Computed values

compound, space group, system, functional, remark, result
Pd₉VZn₂, P4/mmm, "neutral vanadium vacancy defect (Va_{V}), 48-atom cell, μi = μi(pure element)", GGA-PBEsol, -, defect formation energy 2.79 eV
RuRh8, -, "(100) film, about 8 Å thick ({110} on the underlying cubic axes), with Ni for the outermost Rh", GGA-PBEsol, -, spin polarization P close to the Fermi level -4.52 %; maximum atom-resolved spin moment 0.537 μB
Ta₃TiV₈, P3m1, "neutral Ta vacancy defect (Va_{Ta}) (next to 1 Ta, 3 Ti and 12 V), 36 atoms per supercell", r²SCAN, -, average outward breathing displacement of the defect's nearest neighbours 0.056 Å; greatest distance moved by any host atom 0.094 Å
FrLiMgTe2, I-4m2, "neutral Mg-on-Li antisite, 25-atom cell, from the pure elements", MS1, doubtful: it includes the strain energy of another functional's geometry, defect formation energy 2.15 eV